{"formula": "Ge₂STe", "sg": "No. 8", "case": "neutral germanium self-interstitial, 36-atom simulation cell", "xc": "DFT-PBE", "largest atomic shift in the host crystal [angstrom]": 1.500}
{"formula": "Hf₂TiSiO₈", "sg": "No. 119", "xc": "DFT-PBE", "a [angstrom]": 6.714, "c lattice constant [angstrom]": 6.203, "mass per unit volume [g/cm3]": 6.661, "average nearest-neighbor distance [angstrom]": 1.792, "mean Hf–neighbor distance (4 nearest neighbors) [angstrom]": 2.127}
{"formula": "α-cadmium sulfate(100) slab", "case": "13.0 Å slab", "xc": "HSE06@PBE", "IP [eV]": 9.02}
{"formula": "LiC6", "sg": "P6/mmm", "case": "(10-10) surface, 3.7 Å film", "xc": "DFT (r2SCAN)", "remark": "doubtful: it includes the strain energy of another functional's geometry", "E_surf [J/m2]": 3.82}
{"formula": "wurtzite cadmium selenide", "xc": "HSE06@PBE", "theoretical minimum vertical band gap [eV]": 1.435, "measured": "band gap = 1.7 eV (hexagonal)"}
{"formula": "Sn₂SiC(112̄0) slab", "sg": "No. 160", "case": "7.7 Å slab", "xc": "DFT (r2SCAN)", "vacuum work function [eV]": 4.46}
{"formula": "Mo₂SSe₂Te", "sg": "No. 156", "case": "neutral selenium vacancy (site 2 of 2), 24-atom simulation cell", "xc": "PBE0", "theoretical energy gap between occupied and unoccupied states [eV]": 0.000}
{"formula": "Li₂HCl(112̄0) slab", "sg": "No. 166", "case": "15.0 Å slab", "xc": "DFT-PBE", "remark": "doubtful: it includes the strain energy of another functional's geometry", "E_surf [J/m2]": 0.24}
{"formula": "CdZn₃O₄", "sg": "No. 160", "case": "aluminum-for-zinc substitution (site 2 of 3), 1/12 substitution", "xc": "PBE+D3(BJ)", "theoretical energy gap between occupied and unoccupied states [eV]": 0.000}
{"formula": "zinc oxide", "case": "(110) film, ca. 10 Å thick, outermost zinc exchanged for cadmium", "xc": "DFT-PBE", "average nearest-neighbor distance [angstrom]": 2.013, "vertical height h between the lowest and highest atoms [angstrom]": 8.616, "distance from a substituent to the closest unsubstituted atom of the slab [angstrom]": 2.132}
{"formula": "In₂Al₃P₂As₃(112̄0) slab", "sg": "No. 160", "case": "8.1 Å slab", "xc": "DFT-PBE", "IP [eV]": 5.24}
{"formula": "In2GaP3", "sg": "I-4m2", "case": "(100) surface, 4.0 Å film", "xc": "WC", "EA [eV]": 3.70}